Calculated properties

We ran DFT (r2SCAN) on MgAu2 (I4/mmm) and found that its formation energy is -0.47 eV/atom.
When VHf₃C₂As₂ (P3m1, trigonal) is calculated with DFT (r2SCAN), the formation energy is -0.95 eV/atom.
When CuNi₂Ti₃ (Cmmm, orthorhombic) is calculated with DFT (r2SCAN), the formation energy is -0.24 eV/atom.
When GdTc3O12 (R3c) is calculated with DFT (r2SCAN), the formation energy is -1.84 eV/atom.
When ZrSrO₃ (C2/m, monoclinic) is calculated with DFT (r2SCAN), the formation energy is -3.48 eV/atom. When ZrSrO3 (Pnma) is measured, the formation enthalpy is -1767.3 kJ/mol (298 K).
When C11H16N4O (P-1) is calculated with r2SCAN+rVV10, the formation energy is -0.12 eV/atom.
We ran DFT (r2SCAN) on HfZr2Bi (I-4) and found that its formation energy is -0.27 eV/atom.
When Fe₃Mg₄Eu₄H₂₂ (P-43m, cubic) is calculated with DFT (r2SCAN), the formation energy is -0.48 eV/atom.
We ran DFT (r2SCAN) on ZrAgNa₂F₈ (Cmmm, orthorhombic) and found that its formation energy is -3.01 eV/atom.
We ran r2SCAN+rVV10 on Cs2PbBr3F (Immm) and found that its formation energy is -1.92 eV/atom.
When NbFe2Ru (F-43m) is calculated with DFT (r2SCAN), the formation energy is -0.09 eV/atom.
When AcCe₂Cs₃S₆ (C2/m, monoclinic) is calculated with r2SCAN+rVV10, the formation energy is -2.15 eV/atom.
When Np₂CeLi₃Se₆ (C2/m, monoclinic) is calculated with DFT (r2SCAN), the formation energy is -1.81 eV/atom.
When C7H6N2S3 (P21/c) is calculated with r2SCAN+rVV10, the formation energy is -0.01 eV/atom.
When Cs3CeCu2Br9 (P-3m1) is calculated with r2SCAN+rVV10, the formation energy is -1.56 eV/atom.
When NaTi₂O₆As (C2/c, monoclinic) is calculated with DFT (r2SCAN), the formation energy is -2.58 eV/atom.